AlYCO in P6<sub>3</sub>mc, no. 186, (11-20)-oriented surface, 6.9 Å film | r2SCAN | IP 3.5 eV
In<sub>2</sub>ZnAg<sub>2</sub>S<sub>5</sub> in Cm, no. 8, (010)-oriented surface, 4.0 Å film | PBEsol | IP 5.5 eV
SnPb<sub>4</sub>Te<sub>5</sub> in I4/mmm, no. 139, (100)-oriented surface, 4.5 Å film | LDA | IP 4.9 eV
orthorhombic FeLuO<sub>3</sub>, (100)-oriented surface, 11.0 Å film | r2SCAN | IP 4.9 eV